Calculated properties

Crystal & Space group & System & Method & Remark & Energy relative to the P4/mmm structure [meV/atom] \\
\hline
BaPd2P2 & I4/mmm & initial space group C2/m & rev-vdW-DF2 & - & -0.06 \\
PbSn & R-3m & initial space group R3m & r2SCAN & - & -0.14 \\
TiW & R-3m & - & PW91 & doubtful: it includes the strain energy of another functional's geometry & 112.6 \\
NaBiS2 & Fdd2 & - & MACE-MPA-0 (machine-learned potential) & - & -76.21 \\
rhombohedral AgBiSe2 & R-3m & - & revPBE+D3(BJ) & - & -110.4 \\
NiCu & P-6m2 & - & PET-OMat-S (machine-learned potential) & - & -15.04 \\
AlIn & R-3m & - & r2SCAN & doubtful & 15.80 \\
NaBiTi2O6 & P4mm & - & PBE+U & doubtful: it includes the strain energy of another functional's geometry & -1.00 \\
rocksalt InAs & Fm-3m & - & SCAN & doubtful: it includes the strain energy of another functional's geometry & -210.1 \\
CuIn & P4/mmm & initial space group Cmmm & WC & doubtful: it includes the strain energy of another functional's geometry & -2.59 \\
Pb2ZrTiO6 & P4/mmm & initial space group Cmmm & rSCAN & - & 0.00 \\
Ca2ZrHfO6 & P4mm & - & SCAN & doubtful: it includes the strain energy of another functional's geometry & -48.86 \\